Computed values

Task: estimate the DD-r²SCAN result for the P self-interstitial in indium(III) phosphide (InP) (net spin moment: 0 μB for charge +1, 1 μB for charge 0).
Answer: (+/0) defect level above the top of the valence band 0.95 eV and (+/0) defect level below the bottom of the conduction band 0.53 eV

Q: What does r2SCAN meta-GGA give for C_O-H complex near the a-SiO2/a-InGaZnO4 interface (within non-crystalline SiO2, 1.2 Å from interface no. 1) (remark: one site in one model; not checked against measurements)?
A: The H binding energy at fixed charge state q = 0 (free-atom reference, positive = bound) is 4.27 eV and the H binding energy at fixed charge state q = -1 (free-atom reference, positive = bound) is 4.53 eV.

Q: What does r²SCAN+rVV10 give for SiH2Cl2 adsorbed on bare monoclinic WO3(001) (coverage 0.92 per nm², intact) (remark: at best metastable, as a reacted form is lower in r2SCAN+rVV10)?
A: The shortest Cl-W bond length between adsorbate and surface is 2.98 Å, the largest Δd(Si-Cl) on adsorption is 0.044 Å and the largest Δd(Si-H) on adsorption is -0.006 Å.

Task: estimate the LAK ΔSCF on r²SCAN geometries result for an O atom (of a hydroxyl; neighbours Ga at 1.86 Å (which has 4 O), Ga at 2.00 Å (5 O); H at 0.979 Å; 0.98 Å from the defect) at interstitial H (charge -1; as a hydroxyl; nearest metals Ga at 2.4 Å, Ga at 2.6 Å, Ga at 2.9 Å, Zn at 3.0 Å and Ga at 3.1 Å) in amorphous Ga-Zn oxide (Ga:Zn = 2:1) (remark: a learned potential made the glass; metals trap two of the electrons; without the cell's charged background, about 0.2 eV higher per unit of positive charge).
Answer: ΔBE(O 1s) relative to the O mean in the defect-free film 1.75 eV

Task: estimate the r2SCAN meta-GGA result for an isolated [100] nanowire with a diameter of 0.97 nm, made of cubic Mo3Al (Pm-3n) (24 atoms/cell, cell formula Al6Mo18).
Answer: broken-bond fraction of the ideal bulk-truncated structure (bulk bonds ≤ 3.32 Å) 29 % and share of atoms with fewer nearest neighbours than in the bulk (ideal cut) 79 %

Task: estimate the DFT (PBEsol) result for one W adatom on strained Cu(110) (εxx = εyy = +3%) (remark: not checked against measurements; the adatom is metastable, as it's lower once it enters or rearranges the surface; functionals disagree on its spin).
Answer: Ed (hopping, second easiest direction) 1.965 eV and energy barrier for the exchange mechanism with a surface atom 0.125 eV

Q: What does ωB97M-V with measured sublimation enthalpies and rev-vdW-DF2's formation energy of the solid give for the gas–solid reaction 5 Ti[N(CH3)2]4(g) + 4 SiHCl3(g) ⟶ Ti5Si4(s) + 20 CH3NCH2(g) + 6 H2(g) + 12 HCl(g) (remark: this method missed its lab check)?
A: The change in enthalpy on reaction, ΔH, at 298 K is 28.64 eV.

Task: estimate the harmonic transition-state theory on r²SCAN+rVV10//rev-vdW-DF2 result for the dissociation SiH2Cl2* → SiH2Cl* + Cl* on the mixed Ru/Si-terminated RuSi(110) surface (CsCl structure) precovered with 3.1 PF3 per nm² (A = 0.97 nm²) (remark: the same calculation in rev-vdW-DF2 missed its lab check on clean surfaces' barriers; the barrier may be too high, as the path starts above the reactants' lowest state).
Answer: base-10 logarithm of the per-site reverse rate constant in s⁻¹ at 300 °C and unit coverages 5.6 and base-10 logarithm of the reaction probability per incident gas molecule at 300 °C, if not blocked by the layer -0.2

Q: What does r²SCAN+rVV10 give for an O vacancy near the interface of amorphous Al2O3 on monolayer WSe2 (3.8 Å into the amorphous Al2O3 from interface 2, at a site bonded to 3 Al, Fermi level at the VBM of monolayer WSe2, against O2 molecules) (remark: one site in one model; not checked against measurements)?
A: The formation energy of the defect with charge q = +1 is 5.26 eV.

Q: What does r2SCAN meta-GGA give for an O atom (bonded to 4 In; 3.95 Å from the defect) at an O vacancy holding two H (charge +2; as one H on metal and a hydroxyl; the missing O was bonded to 4 In; nearest metals In at 2.1 Å, In at 2.1 Å, In at 2.4 Å, In at 2.6 Å and In at 3.5 Å) in In2O3 in the amorphous state (remark: not checked against measurements; a learned potential made the glass; without the cell's charged background, about 0.2 eV higher per unit of positive charge; with the core hole its sign may differ)?
A: The initial-state O 1s core-level binding energy shift relative to the O average in the defect-free film is 0.42 eV and the initial-state O 1s core-level binding energy shift relative to the same atom in the defect-free structure is 0.08 eV.

Task: estimate the LAK on r²SCAN geometries result for a Zn atom (bonded to 4 O; 3.26 Å from the defect) at an O vacancy holding one H (charge -1; as H on metal; the missing O was bonded to 2 Ga and 1 Zn; nearest metals Zn at 1.7 Å, Ga at 1.7 Å, Ga at 2.1 Å, Zn at 3.4 Å and Ga at 3.5 Å) in Ga-Zn-O in the amorphous phase (Ga:Zn at. ratio 1:1) (remark: such values missed their lab check; a learned potential made the glass; metals trap two of the electrons).
Answer: ⁶⁷Zn quadrupolar coupling constant C_Q 13.4 MHz

Q: What does DD-r²SCAN + one-dimensional multiphonon theory with HSE06 coupling give for substitutional Hf on the La site in A-type lanthanum(III) oxide (spin magnetic moments of 1 and 0 μB in charge states 0 and -1, respectively, metastable in charge state 0) (remark: one charge is never the lowest (negative U); near or past the s-wave limit, so it only shows fast capture; such values missed their lab check badly, and real capture can be far faster)?
A: The σn (direct multiphonon, 300 K, q = 0) is 4.5e-14 cm².

Q: What does rev-vdW-DF2//r²SCAN+rVV10 give for the reaction OH* → O* + H* (ligand's decomposition on a metal; following H2O → OH* + H) on bare Co(0001) facet (surface supercell of 0.84 nm²) (remark: not checked against measurements)?
A: The barrier height is 0.99 eV and the Ea,rev is 1.13 eV.

Task: estimate the ωB97M-V/SMD//B3LYP-D4 result for the second intermediate in the aqueous cleavage of the Ge-O bond of Ge(OGeH3)(OH)2-OGeH3 (a cluster model of GeO2) by HF with H3O⁺ (3 further explicit waters, etchant at 1 mol/L, its parts already together, associative path; at this point: adduct).
Answer: Wiberg bond order between the central Ge and the leaving O 0.44, charge of the central Ge in Knizia's intrinsic atomic orbital scheme 1.76 e, intrinsic atomic orbital (IAO) charge of the departing oxygen -0.78 e and Ge–F Wiberg index for the newly created bond 0.47

Q: What does LAK on r²SCAN+rVV10 geometries give for Sb-doped 2H-MoS2 (P63/mmc) with 2.08% of S sites substituted (7.7×10²⁰ cm⁻³) (layered bulk, neutral dopants in a periodic supercell, undoped r2SCAN+rVV10 lattice parameters, without SOC) (remark: not checked against measurements)?
A: The valence band maximum relative to the Fermi level is 0.348 eV and the EC − EF is 1.343 eV.

Task: estimate the HSE06 on r²SCAN geometries result for an In atom (bonded to 4 O; 3.24 Å from the defect) at an O vacancy holding two H (charge 0; as two H on metals; the missing O was bonded to 3 Ga; nearest metals Ga at 2.1 Å, Ga at 2.3 Å, Ga at 2.9 Å, Zn at 3.0 Å and Ga at 3.2 Å) in amorphous indium gallium zinc oxide with an atomic ratio of In:Ga:Zn = 1:4:1 (remark: such values missed their lab check, which had only other elements; a learned potential made the glass; includes a lasting rearrangement of the glass).
Answer: ¹¹⁵In quadrupolar coupling constant C_Q 215 MHz

Q: What does transition-state theory on rev-vdW-DF2//r²SCAN+rVV10 give for the etch step (*Ge)2(*GeBr)GeBr + MeOH(g) → (*Ge)2(*GeBr)Ge(OCH3) + HBr(g) (MeOH replacing Br) on Ge(100)-2×1 with the dangling bond of every dimer atom saturated by one Br (in-plane cell area of 1.28 nm²) (remark: r2SCAN+rVV10 missed its lab check on barriers; the saddle may be that of another motion)?
A: The log₁₀[r(1 Torr, 25 °C)/s⁻¹] for reaction from the gas phase (r per free site) is -11.3, the log₁₀[r(1 Torr, 250 °C)/s⁻¹] for reaction from the gas phase (r per free site) is -6.1, the log₁₀[r(1 Torr, 600 °C)/s⁻¹] for reaction from the gas phase (r per free site) is -3.2, the common logarithm of the rate coefficient in s⁻¹ for crossing the barrier from the adsorbed state at 25 °C is -4.8 and the common logarithm of the rate coefficient in s⁻¹ for crossing the barrier from the adsorbed state at 250 °C is 1.5.

Q: What does r²SCAN on PBEsol geometries give for Sn randomly substituted for Si in orthorhombic titanium disilicide (TiSi2) (Fddd) (2.9 defects per 100 lattice sites, i.e. 4% of the Si sublattice)?
A: The DOS at EF is 0.35 states/(eV atom).

Task: estimate the ωB97X-D3(BJ) result for the gas-phase proton-transfer reaction SiHCl2N(CH3)2 + HCl → SiCl3N(CH3)2 + H2.
Answer: entropy of the singlet transition state relative to the separated reactants at 298 K and 1 bar -153.4 J/(mol K) and ZPE contribution to ΔH‡ relative to the separated reactants on the singlet surface 2.5 kJ mol⁻¹

Q: What does HSE06 ΔSCF on r²SCAN+rVV10 geometries give for an Al atom (in C4H10AlO3; bonded to O and C, and to 2 O of the surface) of the adsorbed product of the step O-AlEt2* + O3 → O-AlEt(OOOEt)* (earlier: AlEt3 monomer binds at O-H and loses Et as C2H6) on α-cristobalite SiO2(101) with 4.9 single silanols per nm² (coverage 0.61 per nm²) (remark: not checked against measurements; the product may have lower forms)?
A: The Al 2p3/2 binding energy shift with respect to Al bound to 3 C in gas-phase triethylaluminum is 0.56 eV.

Q: What does transition-state theory on RPBE with PBEsol's prefactor give for one Zr adatom at the triangular-microfaceted B step of the Rh(111) surface (remark: the same calculation in r2SCAN+rVV10 missed its lab check on barriers)?
A: The step-down hop rate per path at 25 °C is 0.0035 s⁻¹, the step-down hop rate per path at 100 °C is 3.2 s⁻¹, the step-down hop rate per path at 250 °C is 7700 s⁻¹ and the step-down hop rate per path at 400 °C is 580000 s⁻¹.

Q: What does r²SCAN ΔSCF on r²SCAN+rVV10 geometries give for a Cl atom (in Cl3MoO; bonded to Mo; one of 2 alike) of reacted MoOCl4 (split into Cl3MoO (on Ir and O) and Cl (on Ir)) on (111) surface of iridium with 25% of its fcc hollows occupied by oxygen in a 2×2 superstructure (at a coverage of 0.98/nm²) (remark: not checked against measurements; other products may be lower)?
A: The ΔBE(Cl 2p3/2) vs. Cl bonded to Mo in MoOCl4(g) (adsorbate-free surface work function Φ added) is -2.28 eV, the Cl 2p3/2 BE shift, initial-state part (adsorbate-free surface WF added, reference: Cl bonded to Mo in gas-phase MoOCl4) is -0.09 eV and the electronic relaxation part of the work-function-corrected chlorine 2p3/2 XPS shift vs. Cl attached to Mo in MoOCl4 vapour (Φ of the adsorbate-free surface added) is -2.19 eV.

Q: What does DFT (PBEsol) give for the band of the skeletal bend at N bonded to two C, Ga and Hf (mixed with the skeletal bend at Ga bonded to four N; one mode per cell) at the reacting site after the step Hf(NMe2)4 → Hf(NMe2)3* + NMe2* on bare GaN(10-10) (1.0 nm² cell) (remark: the product may have lower forms)?
A: The wave number (harmonic) is 457 cm^-1.

Q: What does r2SCAN meta-GGA give for a Ga atom (bonded to 6 O; to 5 O without the defect; 2.45 Å from the defect) at interstitial H (charge +1; as a hydroxyl; nearest metals Ga at 2.4 Å, In at 2.6 Å, In at 2.7 Å, Zn at 2.8 Å and In at 3.0 Å) in amorphous indium gallium zinc oxide with an atomic ratio of In:Ga:Zn = 3:1:1 (remark: such values missed their lab check; a learned potential made the glass)?
A: The ⁷¹Ga QCC (C_Q) is -19.2 MHz and the quadrupolar asymmetry parameter ηQ is 0.33.